First-principles data

Crystal	Symmetry	Theory	Remark	Highest Γ-point phonon frequency [cm-1]
ZrMoTi$_{2}$Si$_{4}$ (zirconium molybdenum titanium silicide)	Pmmm	PET-OMat-S (machine-learned potential)	without LO-TO splitting	404